DFT results

Within HSE06+D3(BJ), C$_9$H$_5$N in P$\bar{1}$ is found to have a theoretical band gap of 3.8 eV.
Within DFT (PBEsol), HfTi2SiO8 in Pmmn is found to have a theoretical band gap of 1.7 eV.
MgCeNi$_2$P$_2$ in P$\bar{3}$m1 was studied in r2SCAN meta-GGA, where its theoretical band gap equals 0.0 eV.
Within evGW@r²SCAN, BeZnSeTe in Pmm2 (-2% (010) biaxial strain) is found to have a theoretical band gap of 2.6 eV.